Computed values

Calculations on Li5Ni3Ti2O10 (space group P-1) with Boltzmann equation in r²SCAN+U (remark: without scattering by spins) yield a ratio of the best direction's lattice thermal conductivity to the worst's at 300 K by the Boltzmann equation in r2SCAN+U of 1.28, a lattice thermal conductivity in its worst direction at 300 K by the Boltzmann equation in r2SCAN+U of 4.94 W/(m K) and a mean lattice thermal conductivity in r2SCAN+U at 300 K of 5.76 W/(m K).
Calculations on the (001) facet of Th3C2O (space group Immm) with r²SCAN+rVV10 yield a work function of 2.1 eV.
With r²SCAN+rVV10, we obtain for MgAl2S4 (space group Pnma) a net moment of 0.0 μB per atom.
With r²SCAN, from the Fermi surface, we obtain for Li2BaSi (space group Pmmn) a mean plasma frequency of 0.79 eV.
With DFT (r2SCAN), we obtain for SrCaYRuO6 (space group Pc) a largest atomic moment of 1.60 μB, a magnetisation of 0.00 T and a lead of parallel spins over the best other order of -29 meV per magnetic atom.
Calculations on Na3HfNbSi3O12 (space group Cc) with r²SCAN, static, by perturbation theory yield a largest static d for like polarisations of 1.34 pm/V and a powder-averaged static d of 0.755 pm/V.
With DFT (r2SCAN), we obtain for the (110) surface of Co21In2B6 (space group Fm-3m) a work function of 4.4 eV.
Calculations on TmCo3Be2 (space group P6/mmm) with DFT (r2SCAN) yield an energy of formation of -0.2 eV per atom.
Calculations on the (100) surface of KPbPS4 (space group Pnma) with r²SCAN+rVV10 yield an ionization potential of 4.5 eV.
Calculations on the (0001) facet of D019 YAl3 with DFT (r2SCAN) yield a surface energy of 1.4 J/m².
Calculations on La2Pd2O5 (space group P42/m) with DFT (r2SCAN) yield a lattice thermal conductivity in r2SCAN at 300 K in the best direction of 10.37 W/(m K).
With HSE06 with spin-orbit coupling, on the junction's k-mesh, we obtain for RbZn4P3 (space group P4/mmm) a calculated band gap of the junction's crystal, with spin-orbit coupling of 0.94 eV.
With hybrid DFT (HSE06), we obtain for TlMoO2(PO4) (space group Fddd) a least vertical distance from the electrons' band to the next, near its edge, in HSE06, up to 5 eV of 0.08 eV.
With DFT (r2SCAN), we obtain for Sc2MnNi3 (space group P63/mmc) a volume of 14 Å³ per atom.
With DFT (r2SCAN), we obtain for the (100) facet of spinel CuCr2Se4 a surface energy of 0.7 J/m².
Calculations on GdRuGa3 (space group Pm-3m) with r²SCAN+rVV10 (remark: the magnetic order is undecided) yield a net moment of 0.5 μB per atom.
With DFT (r2SCAN), we obtain for Ca2Ni12As7 (space group P-6) a net moment of 0.0 μB per atom.
Calculations on Ru3Al2Si (space group Immm) (spin-orbit: if heavy) with DFT (r2SCAN) yield a phonon-limited resistivity at 300 K along the best direction in r2SCAN, with any correction for spin-orbit coupling of 7.60 μΩ cm, a ratio of the highest to the lowest resistivity by direction in r2SCAN, with any correction for spin-orbit coupling of 1.29, a phonon-limited resistivity at 77 K by Ziman's formula in r2SCAN, with any correction for spin-orbit coupling of 0.90 μΩ cm, a rise of the phonon-limited resistivity with temperature at 300 K in r2SCAN, with any correction for spin-orbit coupling of 0.387 % per K, a Drude lifetime of the electrons at 300 K in r2SCAN, with any correction for spin-orbit coupling of 14.4 fs and a plasma energy in r2SCAN, with any correction for spin-orbit coupling of 6.40 eV.
With DFT (r2SCAN), we obtain for the (0001) facet of GaAlO3 (space group R32) a surface energy of 1.5 J/m².
Calculations on Y2ScTe4 (space group C2/m) with DFT (PBEsol) yield a density of 5.72 g/cm³, an energy above competing phases of 28 meV/atom and a states at Fermi level of 0.47 per eV per atom.
With DFT (r2SCAN), we obtain for Cd2MnTe3 (space group Imm2) a bulk modulus of 40 GPa.
With r²SCAN, from the optical spectrum, we obtain for Cs2Rb4O (space group I4/mmm) a plasma energy of the free electrons of 2.01 eV.
With the Boltzmann equation for a metal (on r²SCAN's electron-phonon coupling, with PBEsol's spin-orbit correction), we obtain for HfNi2B2 (space group I4/mmm) a mean free path of electrons at 300 K in r2SCAN, with any correction for spin-orbit coupling of 9.3 nm, a phonon-limited resistivity at 300 K in r2SCAN, with any correction for spin-orbit coupling of 13.52 μΩ cm, a resistivity at 300 K of a square wire 8 nm wide in r2SCAN, with any correction for spin-orbit coupling of 15.3 μΩ cm, a Drude lifetime of the electrons at 300 K in r2SCAN, with any correction for spin-orbit coupling of 15.5 fs, a ratio of the highest to the lowest resistivity by direction of 2.69 and a phonon-limited resistivity at 300 K along the best direction of 7.86 μΩ cm.
Calculations on Al2GeTe (space group P-4m2) with HSEsol yield a calculated least direct gap of 1.67 eV, a calculated band gap with spin-orbit coupling of 0.79 eV, a density of 4.03 g/cm³ and an energy above competing phases of 6 meV/atom.